Simulation summary

At the GW (G0W0@r²SCAN) level, C10H6B2F4N4 (C2/m) (at 6 GPa) shows a calculated min. direct gap of 6.235 eV.

At the LC-ωPBE level, K$_2$NaYCl$_6$ (R$\bar{3}$) shows a calculated min. direct gap of 12.12 eV and a median photon energy of the optical transitions of 17.03 eV.

According to HSE06, LaAlGa$_2$O$_6$ (R$\bar{3}$) has a calculated min. direct gap of 5.650 eV and a direction-averaged hole mass m$_h$ (harmonic mean) of 1.551 mₑ.

At the TPSSh level, FePtAs$_6$ (C2/m) (remark: doubtful) shows a calculated min. direct gap of 0.335 eV.